Calculated properties

Calculations on a free-standing (001) slab of antipolar orthorhombic (Pbca) Hf0.5Zr0.5O2 with 6 cation layers (layered order with alternate Hf and Zr planes, 10.0 × 5.2 × 5.1 Å reference cell for indices, +3% biaxial lattice strain, no surface passivation) with r²SCAN+rVV10 (remark: not checked against measurements) yield a surface energy (mean of both faces, relative to the equally strained crystal) of 1.98 J/m2, an energy relative to the bulk monoclinic (P21/c) phase without strain of 686.1 meV per cation, an energy of the equally strained crystal that it was cut from relative to the bulk monoclinic (P21/c) phase without strain of 111.3 meV per cation and a magnitude of the difference between its faces' vacuum levels of 0.00 eV.

Calculations on a free-standing (011) slab of monoclinic (P21/c) HfO2 with 8 cation layers (surface oxygen replaced by fluorine (2 F per O), 3 O exchanged per side per 37 Å²) with LDA on r²SCAN+rVV10 geometries (remark: not checked against measurements) yield a surface energy (mean of both faces, relative to the crystal and free HF and H2O at 0 K) of -0.76 J/m2, an energy relative to the bulk monoclinic (P21/c) phase and free HF and H2O at 0 K of -220.7 meV per cation, an energy change from the bare film (per O replaced by 2 F, taking up HF and giving off H2O, negative if favorable) of -2.010 eV and a magnitude of the difference between its faces' vacuum levels of 0.00 eV.

Calculations on a free-standing (110) slab of monoclinic (P21/c) ZrO2 with 8 cation layers (H2O coverage of 1 per 39 Å² on each side) with LDA on r²SCAN+rVV10 geometries (remark: the same calculation in r2SCAN+rVV10 missed its lab check) yield a surface energy (mean of both faces, relative to the crystal and free H2O at 0 K) of 0.69 J/m2 and an energy change from the bare film (per H2O taken up, negative if favorable) of -2.094 eV.